MgCd3Te3Se (R3m, #160) by DFT (r2SCAN) (remark: without LO-TO splitting) => highest Γ-point phonon frequency 264 cm^-1